{"compound": "Pt3RhBa8", "space_group": "No. 166", "system": "neutral Ba_i, 24-atom supercell, referenced to the pure elements", "method": "r2SCAN+D3(BJ)-ATM", "formation enthalpy [eV]": 1.58}
{"compound": "Ga2Zn2LaCa2", "space_group": "No. 166", "system": "(11-20) facet, slab thickness = 11.1 Å", "method": "r2SCAN+D3(BJ)", "remark": "doubtful: the cells may differ in a second way, such as a distortion that only some of them made, so their differences needn't come from the stated change", "density of states within about 0.2 eV of the Fermi energy [states/eV per atom]": 0.640}
{"compound": "CdNa2Br3Cl", "space_group": "No. 38", "method": "PET-OMAD-S (machine-learned potential)", "volume [Å³ per atom]": 28.3}
{"compound": "SnPb2MgTe4", "space_group": "No. 10", "system": "neutral Mg_Pb (site 2 of 2), 32-atom supercell, referenced to the pure elements", "method": "PET-OMAD-S (machine-learned potential)", "formation enthalpy [eV]": -0.65}
{"compound": "In2PdZr", "space_group": "No. 123", "system": "(110) facet, slab thickness = 9.1 Å", "method": "HISS", "remark": "doubtful: it includes the strain energy of another functional's geometry", "surface energy [J/m^2]": 1.32}
{"compound": "Pt2Fe", "space_group": "No. 139", "system": "(001) facet, slab thickness = 17.0 Å", "method": "HSE06 hybrid DFT", "density of states within about 0.2 eV of the Fermi energy [states/eV per atom]": 0.405, "spin polarization near E_F [%]": -31.89, "maximum site-projected spin moment [μ_B]": 3.534}
{"compound": "Hf8CN5", "space_group": "No. 8", "system": "neutral Va_Hf (site 6 of 8), 28-atom supercell", "method": "HISS", "density of states within about 0.4 eV of the Fermi energy [states/eV per atom]": 0.292}
{"compound": "Pb3O4", "space_group": "No. 55", "system": "Ta_Pb (site 1 of 2), substituted fraction x = 1/12", "method": "DFT-LDA", "remark": "doubtful", "net magnetic moment of the simulation cell (spin only) [μ_B]": 0.333, "maximum site-projected spin moment [μ_B]": 0.056}
{"compound": "AlGa3Se4TeS", "space_group": "Pm", "method": "r2SCAN meta-GGA", "remark": "doubtful", "harmonic mean of the directional hole effective masses [m0]": 0.638}
{"compound": "CsKZnSn", "space_group": "Ama2", "system": "(010) surface, 12.3 Å film", "method": "PET-OMAD-S (machine-learned potential)", "surface energy [J/m^2]": 0.35}
{"compound": "Al2GaB2P4N", "space_group": "No. 44", "method": "r2SCAN meta-GGA", "remark": "doubtful", "harmonic mean of the directional hole effective masses [m0]": 0.411}
{"compound": "PtTiO4", "space_group": "No. 109", "system": "P_O (next to 2 Pt and 1 Ti), substituted fraction x = 1/24", "method": "DFT-LDA", "remark": "doubtful: it includes the strain energy of another functional's geometry", "substitution energy [eV]": 4.07}